Computed values

| formula | system | theory | result |
|---|---|---|---|
| the transition state in the aqueous cleavage of the Ge-Si bond of Ge(OH)3-SiH3 (a cluster model of SiGe) by water (helped by H3PO4) | 3 further explicit waters, etchant at 1 mol/L, direct path with no adduct; at this point: Ge-O forms, Ge-Si breaks and 3 H transfers | ωB97M-V/SMD//B3LYP-D4 | Ge-Si Wiberg bond order (bond to the leaving group) 0.10; intrinsic atomic orbital charge on the central Ge 1.76 e; intrinsic atomic orbital charge on the leaving Si -0.26 e; Ge-O Wiberg bond order (forming bond) 0.74 |
| second transition state in the aqueous cleavage of the Ge-Si bond of Ge(OH)3-SiH3 (a cluster model of SiGe) by F⁻ with NH4⁺ | 3 further explicit waters, etchant at 1 mol/L, its parts already together, associative path; at this point: Ge-Si breaks and H transfer | ωB97M-V/SMD//B3LYP-D4 | Ge-Si Wiberg bond order (bond to the leaving group) 0.09; intrinsic atomic orbital charge on the central Ge 1.81 e; intrinsic atomic orbital charge on the leaving Si -0.25 e |
| the transition state in the aqueous oxidation of the Ge-Si bond of GeH(SiH3)2-SiH3 (a cluster model of SiGe) by peracetic acid | 3 further explicit waters, etchant at 1 mol/L, one-step oxidation; at this point: Ge-O forms, Si-O forms, Ge-Si breaks, O-O breaks and 4 H transfers | ωB97M-V/SMD//B3LYP-D4 | Ge-Si Wiberg bond order (bond to the leaving group) 0.73; intrinsic atomic orbital charge on the central Ge -0.16 e; intrinsic atomic orbital charge on the leaving Si 0.67 e; Ge-O Wiberg bond order (forming bond) 0.14 |
| third transition state in the aqueous oxidation of the Ge-Si bond of Ge(SiH3)(OH)2-SiH3 (a cluster model of SiGe) by H2O2 with NH3 | 3 further explicit waters, etchant at 1 mol/L, its parts already together, multistep oxidation; at this point: Ge-O forms, O-O breaks and H transfer | ωB97M-V/SMD//B3LYP-D4 | Ge-Si Wiberg bond order (bond to the leaving group) 0.25; intrinsic atomic orbital charge on the central Ge 0.52 e; intrinsic atomic orbital charge on the leaving Si 0.90 e; Ge-O Wiberg bond order (forming bond) 0.11 |
| the first transition state in the aqueous cleavage of the Ge-Si bond of Ge(OH)2-Si on an edge of a ten-atom cage cut from silicon and capped with H, as on a (100) face, with Si elsewhere (a cluster model of SiGe) by HF2⁻ | 3 further explicit waters, etchant at 1 mol/L, associative path; at this point: Ge-F forms | ωB97M-V/SMD//B3LYP-D4 | Ge-Si Wiberg bond order (bond to the leaving group) 0.93; intrinsic atomic orbital charge on the central Ge 0.89 e; intrinsic atomic orbital charge on the leaving Si 0.05 e; Ge-F Wiberg bond order (forming bond) 0.08 |